{"formula": "Ir4Rh5Ni (1 1 0)", "sg": "P4/mmm, No. 123", "case": "d_slab = 7.6 Å", "xc": "GGA-PBEsol", "D(E) averaged from about 0.2 eV below to about 0.2 eV above EF [states/eV per atom]": 1.707, "largest atomic spin magnetic moment [μB]": 0.000}